Simulation summary

rev-vdW-DF2 predicts that substitutional Br replacing one N atom at a depth of 2.4 Å beneath the N-terminated ε-TaN(10-11) surface (remark: metastable, as the impurity lies over 1 eV lower away from the site) has a vertical offset of Br above the highest atoms of the clean substrate of -2.29 Å, an off-centre displacement of the bromine atom of 0.16 Å, a shortest Br–Ta distance of 2.32 Å, a shortest Br–N distance of 2.72 Å, a net Bader charge of Br of -0.74 e and a maximum host-atom displacement Δr_max of 0.43 Å. rev-vdW-DF2 gives substitutional Br at the Ru site 2.1 Å below the Al/Ru-terminated RuAl(110) surface a vertical offset of Br above the highest atoms of the clean substrate of -1.68 Å, an off-centre displacement of the bromine atom of 0.55 Å, a shortest Br–Ru distance of 2.58 Å, a shortest Br–Al distance of 2.64 Å, a net Bader charge of Br of -0.65 e and a maximum host-atom displacement Δr_max of 0.69 Å.